First-principles data

| formula | space group | theory | result |
|---|---|---|---|
| hexagonal TiBi | P63/mmc | r²SCAN | highest magnetic moment on any atom 0.63 μ_B; saturation magnetization 0.00 T; modulus of the electron spin polarization P(EF) 0.0 %; ferromagnetic stabilization energy relative to the lowest competing magnetic order -12 meV per magnetic atom |
| orthorhombic UReB4 | Cmmm | r²SCAN | highest magnetic moment on any atom 1.32 μ_B; saturation magnetization 0.00 T; modulus of the electron spin polarization P(EF) 0.0 %; ferromagnetic stabilization energy relative to the lowest competing magnetic order -19 meV per magnetic atom |
| orthorhombic Ba2YCu3O7 | - | r²SCAN | highest magnetic moment on any atom 0.40 μ_B; saturation magnetization 0.00 T; modulus of the electron spin polarization P(EF) 0.0 %; ferromagnetic stabilization energy relative to the lowest competing magnetic order -26 meV per magnetic atom |
| BaMnS3 | P63/mmc | r²SCAN | highest magnetic moment on any atom 2.90 μ_B; saturation magnetization 0.00 T; ferromagnetic stabilization energy relative to the lowest competing magnetic order -51 meV per magnetic atom |